{"formula": "gaseous Co2(CO)8", "case": "name: dicobalt octacarbonyl", "xc": "G0W0@ωB97X-D3(BJ)//ωB97X-D3(BJ)", "remark": "not checked against measurements", "IE of occupied level 7, numbered from the top with degenerate levels merged [eV]": 14.8, "IE of occupied level 8, numbered from the top with degenerate levels merged [eV]": 15.0, "IE of occupied level 9, numbered from the top with degenerate levels merged [eV]": 15.1, "IE of occupied level 10, numbered from the top with degenerate levels merged [eV]": 15.2, "IE of occupied level 11, numbered from the top with degenerate levels merged [eV]": 15.4, "IE of occupied level 12, numbered from the top with degenerate levels merged [eV]": 15.8}
{"formula": "gaseous SnCl(NH2)2", "case": "name: diamidochlorotin", "xc": "G0W0@ωB97X-D3(BJ)//ωB97X-D3(BJ)", "remark": "not checked against measurements", "IE of occupied level 7, numbered from the top with degenerate levels merged [eV]": 11.4, "IE of occupied level 8, numbered from the top with degenerate levels merged [eV]": 11.7, "IE of occupied level 9, numbered from the top with degenerate levels merged [eV]": 12.6, "IE of occupied level 10, numbered from the top with degenerate levels merged [eV]": 12.9, "IE of occupied level 11, numbered from the top with degenerate levels merged [eV]": 13.0, "IE of occupied level 12, numbered from the top with degenerate levels merged [eV]": 13.3}
{"formula": "gaseous CoCp(NH3)", "case": "name: ammine(cyclopentadienyl)cobalt", "xc": "G0W0@ωB97X-D3(BJ)//ωB97X-D3(BJ)", "remark": "not checked against measurements", "IE of occupied level 7, numbered from the top with degenerate levels merged [eV]": 9.2, "IE of occupied level 8, numbered from the top with degenerate levels merged [eV]": 12.1, "IE of occupied level 9, numbered from the top with degenerate levels merged [eV]": 12.2, "IE of occupied level 10, numbered from the top with degenerate levels merged [eV]": 12.8, "IE of occupied level 11, numbered from the top with degenerate levels merged [eV]": 12.8, "IE of occupied level 12, numbered from the top with degenerate levels merged [eV]": 13.7}
{"formula": "gaseous TaCl5(py)", "case": "name: pentachloro(pyridine)tantalum", "xc": "G0W0@ωB97X-D3(BJ)//ωB97X-D3(BJ)", "remark": "not checked against measurements", "IE of occupied level 7, numbered from the top with degenerate levels merged [eV]": 12.5, "IE of occupied level 8, numbered from the top with degenerate levels merged [eV]": 12.5, "IE of occupied level 9, numbered from the top with degenerate levels merged [eV]": 12.9, "IE of occupied level 10, numbered from the top with degenerate levels merged [eV]": 13.2, "IE of occupied level 11, numbered from the top with degenerate levels merged [eV]": 13.7, "IE of occupied level 12, numbered from the top with degenerate levels merged [eV]": 14.1}